Computed values

Calculations on Pt2Te (11-20) (P63/mmc) (thickness t = 7.8 Å) with r2SCAN meta-GGA yield a surface energy σ of 1.09 J/m².

With HSEsol, we obtain for MgSc2Fe (P4/mmm) an electronic density of states near the Fermi level (within about 0.2 eV) of 0.164 states/eV per atom.

With SCAN+rVV10, we obtain for a (110)-oriented film of MgTiZn2 (thickness ≈ 9 Å) an electronic density of states near the Fermi level (within about 0.2 eV) of 0.704 states/eV per atom.

Calculations on a nickel-for-mercury substitution (NiHg) in stannite Cu2HgGeS4 (I-42m) (1 in every 4 substituted) with GAM (remark: doubtful: the moment doesn't fit the electron count, so bands are partly filled on this k-mesh) yield a calculated largest energy gap near the Fermi level of 0.238 eV and a calculated gap between the highest occupied and lowest unoccupied levels of 0.000 eV. As measured, undoped Cu2HgGeS4 (high-temperature orthorhombic, Pmn21) has a band gap of 1.6 eV.

Calculations on a neutral gadolinium-on-iron antisite defect (GdFe) in GdFe2B2 (I4/mmm) (25-atom supercell, referenced to the pure elements) with PET-OMat-S (machine-learned potential) yield a formation energy of 4.42 eV.

With HSE06 hybrid DFT, we obtain for HfZr2TiO8 (C222) a calculated bandgap of 4.66 eV.

Calculations on Ni3PtAg2Cu2Al8 (Fmm2) with PET-OMat-S (machine-learned potential) yield a vt (polycrystal) of 2.398 km/s and an elastic Debye temperature θD of 331.9 K.

Calculations on a neutral zirconium-on-chromium antisite defect (ZrCr) in Zr2Ti2CrN5 (R3m) (supercell size: 40 atoms) with r2SCAN meta-GGA (remark: doubtful) yield a net spin magnetic moment per cell of 7.482 μB.

With PET-OMat-S (machine-learned potential), we obtain for the (10-10) surface of Mg4Au3In (R-3m) (4.1 Å film) a surface energy σ of 0.79 J/m².

Calculations on Bi3AsSe2 (C2/c) with PET-OMat-S (machine-learned potential) (remark: doubtful: it relaxed to a cell whose proportions differ from the given one's by over 8%) yield an incompressibility of 48 GPa.

Calculations on Sc2InN (001) (Cmcm) (thickness t = 6.7 Å) with GGA-PBEsol yield an electronic density of states near the Fermi level (within about 0.2 eV) of 0.609 states/eV per atom.

Calculations on WNi2 (10-10) (P6/mmm) (thickness t = 7.0 Å) with HSE06 hybrid DFT yield a vacuum work function of 4.99 eV.

Calculations on a (100)-oriented film of LaAgAsF (with a thickness of about 8 Å, orientation given in the ordered crystal's own axes) with HISS yield a conduction band minimum below the vacuum level of 3.53 eV.

With GGA-PBEsol, we obtain for a neutral boron vacancy (VB) (site 2 of 2) in Ga2BP3 (P3m1) (supercell size: 48 atoms) (remark: doubtful: the moment doesn't fit the electron count, so bands are partly filled on this k-mesh) a net spin magnetic moment per cell of 0.556 μB and a highest spin magnetic moment among all atomic sites of 0.060 μB.

With HSE06 hybrid DFT, we obtain for a (10-11)-oriented film of AgCu2Sn4 (with a thickness of about 7 Å, orientation given in the ordered crystal's own axes) an electronic density of states near the Fermi level (within about 0.2 eV) of 0.314 states/eV per atom.

Calculations on Fe4Pt3CuNi (Cm) with GGA-PBEsol yield an average distance from Ni to its 12 nearest neighbors of 2.607 Å and an average distance from Cu to its 12 nearest neighbors of 2.619 Å.

With HSE06 hybrid DFT, we obtain for a neutral barium vacancy (VBa) in Ba2Pd6BSb (C2/m) (30-atom supercell, referenced to the pure elements) (remark: doubtful: it includes the strain energy of another functional's geometry) a formation energy of 3.59 eV.

With r2SCAN meta-GGA, we obtain for the (001) surface of Si3C (Cmcm) (10.0 Å film) a surface energy σ of 1.58 J/m².

With MACE-MPA-0 (machine-learned potential), we obtain for N substituting for O (next to 3 Mg and 1 Ti) in inverse spinel Mg2TiO4 (Imma) (1 in 16) a substitutional energy of 5.03 eV.

Calculations on Ca2AgGaN (P21/m) with MACE-MPA-0 (machine-learned potential) yield an incompressibility of 42 GPa.

Calculations on V substituting for W in WMo2Se2Te4 (P-6m2) (1 in 4) with MACE-MPA-0 (machine-learned potential) (remark: doubtful: it includes the strain energy of another functional's geometry) yield a substitutional energy of -0.34 eV.

Calculations on Ta2Ti3C5 (R-3m) with HSE06 hybrid DFT yield an electronic density of states near the Fermi level (within about 0.4 eV) of 0.198 states/eV per atom.

Calculations on a boron-for-silicon substitution (BSi) (site 3 of 4) in silica (P21/c) (1 in every 16 substituted) with HSE06 hybrid DFT yield a substitutional energy of 4.97 eV.

Calculations on CoAu2AgIn (11-20) (P3m1) (thickness t = 6.5 Å) with HSE06 hybrid DFT (remark: doubtful: it includes the strain energy of another functional's geometry) yield a surface energy σ of 0.80 J/m².